Simulation summary

RPBE on r²SCAN geometries run on orthorhombic TiSi₂ (titanium disilicide) in Fddd, La-on-Si substitution (remark: not checked against measurements; may not be converged with the cell's size) finished: La impurity formation energy, referenced to bulk La and bulk Si = 3.16 eV
r²SCAN on rescaled RPBE geometries run on hexagonal Co (cobalt) in P6₃/mmc, N interstitial, ferromagnetic state, energetically preferred site, 6-fold Co-coordinated N, NH₃ as N source and H₂ as by-product (remark: the same calculation in RPBE missed its lab check on heats of solution; this functional tends to overestimate metals' moments) finished: solution energy without ZPE correction = 1.73 eV, E_sol incl. RPBE ZPE = 1.31 eV
r²SCAN+rVV10 on rescaled r²SCAN geometries run on cubic Mo (molybdenum) in Im3̄m, P interstitial, lowest-energy site, P coordinated by 6 Mo, relative to gas-phase P2 (remark: not checked against measurements) finished: solution energy without ZPE correction = 2.85 eV, ZPE-corrected solution energy (ZPE from r2SCAN) = 2.91 eV
rev-vdW-DF2 on r²SCAN+rVV10 geometries run on carbon-doped oxide (SiCOH) with two CH3 for every three Si (amorphous Si₂₇C₁₈O₄₅H₅₄ model), one NO molecule, most favorable site in one cell, center to nearest glass atom 2.52 Å before insertion, shortest contact after insertion 2.68 Å for N–O (remark: not checked against measurements; the glass is a bond-switching model; the search can miss sites where the gas takes an electron or reacts; a structure isn't fully relaxed) finished: energy of solution from the gas phase (negative if energetically favourable) = -0.21 eV
HSE06 on r²SCAN geometries run on an extra In atom in amorphous Si2N2O, charge +2, Fermi level at mid-gap, mean over cells' lowest sites (remark: not checked against measurements; a learned potential made the glass; the guest binds to a flaw of the glass in some cells) finished: dissolution energy with respect to a free In atom = 0.81 eV
r2SCAN meta-GGA run on cubic HfN (hafnium mononitride) in Fm3̄m, Au interstitial (remark: not checked against measurements; it pushes an atom of N off its site) finished: solution energy of Au relative to bulk Au = 10.38 eV
PBE0-D3(BJ) on r²SCAN+rVV10 geometries run on organosilicate glass (SiCOH) with 25% of its bridges as Si-CH₂-Si (Si₃₂C₁₆O₄₈H₃₂ model), one Ne atom, most favorable site in one cell, center to nearest glass atom 2.73 Å before insertion, shortest contact after insertion 2.74 Å for Ne–H (remark: not checked against measurements; the glass is a bond-switching model) finished: energy of solution from the gas phase (negative if energetically favourable) = -0.05 eV
RPBE on r²SCAN geometries run on cubic TaC (tantalum monocarbide) in Fm3̄m, Mo-on-Ta substitution, chemical-potential range limited by precipitation of the pure elements or by vacancies forming spontaneously, without other compounds as competing phases (remark: not checked against measurements) finished: Mo impurity formation energy in the Ta-rich limit, referenced to bulk Mo = 0.61 eV, Mo impurity formation energy in the C-rich limit, referenced to bulk Mo = 0.20 eV
r²SCAN+rVV10 run on a-Si:H with 10 at.% H (H₁₂Si₁₀₈ model), one H2 molecule, most favorable site in one cell, center to nearest glass atom 2.89 Å before insertion, shortest contact after insertion 2.66 Å for H–Si (remark: not checked against measurements; a learned potential made the glass) finished: energy of solution from the gas phase (negative if energetically favourable) = 0.01 eV, E_sol(with ZPE) − E_sol(without ZPE) = 0.07 eV
PBE0-D3(BJ) on r²SCAN+rVV10 geometries run on methylated silica glass (SiCOH) with equal numbers of methyl groups and Si atoms (simulation cell Si₂₂C₂₂O₃₃H₆₆), one H2 molecule, min.-energy site, 1 cell, d(center–nearest atom) = 2.39 Å in pristine glass, min. contact d(H···H) = 2.47 Å (remark: not checked against measurements; the glass is a bond-switching model) finished: energy of solution from the gas phase (negative if energetically favourable) = -0.13 eV
r2SCAN meta-GGA run on tetragonal TiAl (titanium aluminide) in P4/mmm, V_Al–B complex, B with 8 Ti and 4 Al neighbors, incl. vacancy formation, μ_B from B₂H₆ with H₂ released, μ_Al from pure Al (remark: not checked against measurements; run without spin, though r2SCAN would give the crystal moments) finished: solution energy without ZPE correction = 1.91 eV, zero-point-corrected energy of solution ΔE_sol = 1.50 eV
r²SCAN+rVV10 on r²SCAN geometries run on Na atom inserted into amorphous Si₃N₄, charge state q = +1, electron chemical potential at midgap, average over the cells' most stable sites (remark: not checked against measurements; a learned potential made the glass; the guest binds to a flaw of the glass in some cells) finished: solution energy relative to bulk Na = -1.06 eV, dissolution energy with respect to a free Na atom = -2.19 eV
r²SCAN on r²SCAN+rVV10 geometries run on fluorosilicate glass (SiOF) with 7% F (modelled as Si36F8O68), one H2O molecule, at one cell's lowest site, centred 2.64 Å from the nearest atom of the undisturbed glass, closest contact H to O 1.91 Å (remark: not checked against measurements; the glass is a bond-switching model) finished: energy of solution from the gas phase (negative if energetically favourable) = -0.35 eV
HSE06 on r²SCAN geometries run on Ru atom inserted into amorphous Si₃N₄, in the 0 charge state, mean over the most stable site of each cell (remark: not checked against measurements; a learned potential made the glass; the guest binds to a flaw of the glass in some cells) finished: dissolution energy with respect to a free Ru atom = -3.51 eV
PBEsol on r²SCAN geometries run on extra Co atom in organosilicate glass (SiCOH) with one methyl group to each Si, in the 0 charge state, mean over the most stable site of each cell (remark: not checked against measurements; the glass is a bond-switching model; this method may prefer other sites) finished: solution energy relative to bulk Co = 4.22 eV, dissolution energy with respect to a free Co atom = -1.60 eV
PBEsol on r²SCAN geometries run on hexagonal WC (tungsten carbide) in P6̄m2, Ag interstitial (remark: not checked against measurements; it pushes an atom of C off its site) finished: solution energy of Ag relative to bulk Ag = 13.23 eV
DD-PBE0 on r²SCAN geometries run on interstitial Al in a-C:H (36 at.% H), in the 0 charge state, mean over the most stable site of each cell (remark: not checked against measurements; the glass is a bond-switching model; the glass settled further in some cells; an electronic state is unsure) finished: dissolution energy with respect to a free Al atom = -1.87 eV
r2SCAN meta-GGA run on tetragonal CuAl₂ (copper dialuminide) in I4/mcm, N interstitial, energetically favored site, nitrogen surrounded by 4 Al, supplied by NH₃ decomposition giving off H₂ (remark: not checked against measurements) finished: solution energy without ZPE correction = -0.47 eV, zero-point-corrected energy of solution ΔE_sol = -0.89 eV
RPBE on r²SCAN geometries run on hexagonal HfB₂ (hafnium diboride) in P6/mmm, Ru-on-Hf substitution (remark: not checked against measurements; may not be converged with the cell's size) finished: Ru impurity formation energy, referenced to bulk Ru and bulk Hf = 4.26 eV
r²SCAN on r²SCAN+rVV10 geometries run on densified amorphous SiO2, one Ne atom, at one cell's lowest site, centred 3.02 Å from the nearest atom of the undisturbed glass, closest contacts Ne to O 3.03 Å and Ne to O 3.03 Å (remark: not checked against measurements; the glass is a bond-switching model) finished: energy of solution from the gas phase (negative if energetically favourable) = -0.06 eV
rev-vdW-DF2 on r²SCAN+rVV10 geometries run on amorphous SiO₂ with one OH group per six Si atoms (Si₃₆O₇₅H₆ model), one H2 molecule, min.-energy site, 1 cell, d(center–nearest atom) = 2.91 Å in pristine glass, min. contact d(H···H) = 2.71 Å (remark: not checked against measurements; the glass is a bond-switching model) finished: energy of solution from the gas phase (negative if energetically favourable) = -0.14 eV
r2SCAN meta-GGA run on an extra Ru atom in amorphous TiO2, charge +4, Fermi level at mid-gap, mean over cells' lowest sites (remark: not checked against measurements; a learned potential made the glass) finished: solution energy relative to bulk Ru = -0.64 eV, dissolution energy with respect to a free Ru atom = -6.91 eV
r²SCAN+rVV10 on r²SCAN geometries run on an extra Au atom in amorphous As2Se3, charge +1, Fermi level at mid-gap, mean over cells' lowest sites (remark: not checked against measurements; a learned potential made the glass; the guest binds to a flaw of the glass in some cells) finished: solution energy relative to bulk Au = 0.27 eV, dissolution energy with respect to a free Au atom = -3.55 eV
PBEsol on rescaled r²SCAN geometries run on cubic V (vanadium) in Im3̄m, N–vacancy complex, nitrogen uptake from gaseous N₂ at a site bordered by 5 V, counting the cost of creating the vacancy (remark: not checked against measurements; run without spin, though r2SCAN would give the crystal moments; a site further from the vacancy may bind it more) finished: solution energy without ZPE correction = -0.58 eV, ZPE-corrected solution energy (ZPE from r2SCAN) = -0.55 eV